## AgMg₁₄Sb (P6̄m2, hexagonal), +2% uniaxial strain along [0001], other dimensions held
r²SCAN results
average nearest-neighbor distance: 3.122 angstrom
smallest first-neighbour distance of silver: 3.112 angstrom
maximum first-shell bond length around silver: 3.136 angstrom

## SrMgFeH6 (F-43m), on the lattice of CaMgFeH6
GGA-PBEsol results
average nearest-neighbor distance: 1.745 angstrom
average Sr-site bond length (12 nearest neighbors): 2.350 angstrom

## In₂AuLiSe₄ (I4̄, tetragonal), on the lattice of LiAgIn2Se4
GGA-PBEsol results
average nearest-neighbor distance: 2.558 angstrom
average Au-site bond length (4 nearest neighbors): 2.586 angstrom

## AuIn₂Sb (F4̄3m, cubic), on the lattice of Li2AuSb
r²SCAN results
average nearest-neighbor distance: 2.834 angstrom
average In-site bond length (8 nearest neighbors): 2.834 angstrom

## InGa3Al2N6 (Cm), +3% biaxial strain in the (010) plane, other dimensions held
GGA-PBEsol results
average nearest-neighbor distance: 1.965 angstrom
smallest first-neighbour distance of gallium: 1.953 angstrom
maximum first-shell bond length around gallium: 2.042 angstrom

## Zn₂CdO₃ (Cm, monoclinic), +0.75% shear strain between [100] and [010]
r²SCAN results
average nearest-neighbor distance: 2.005 angstrom
smallest first-neighbour distance of cadmium: 2.169 angstrom
maximum first-shell bond length around cadmium: 2.208 angstrom

## Li2TaNbO6 (R3), +1.6% uniaxial strain along [11-20], other dimensions held
GGA-PBEsol results
average nearest-neighbor distance: 1.936 angstrom
smallest first-neighbour distance of lithium: 2.056 angstrom
maximum first-shell bond length around lithium: 2.310 angstrom

## Pt₂Fe₅Ru (Cmmm, orthorhombic), +2.25% shear strain between [100] and [010]
GGA-PBE results
average nearest-neighbor distance: 2.614 angstrom
smallest first-neighbour distance of platinum: 2.609 angstrom
maximum first-shell bond length around platinum: 2.698 angstrom